titanium-doped ZrO$_2$, monoclinic P21/c polymorph, 6.25% cation-site doping, on a (111) polar-phase template at +1% epitaxial strain, in its own energetically favored orientation, one Zr$_{30}$Ti$_2$O$_{64}$ quasirandom configuration
functional: HSE06 on r2SCAN+rVV10 geometries
remark: not checked against measurements
energy relative to the polar Pca21 film: 23.1 meV per formula unit

WO3 adsorbed on W(110)
functional: rev-vdW-DF2
shortest bond from adsorbate W to surface W: 2.58 Å
shortest bond from adsorbate O to surface W: 1.97 Å
longest W-O bond length within the adsorbate: 1.93 Å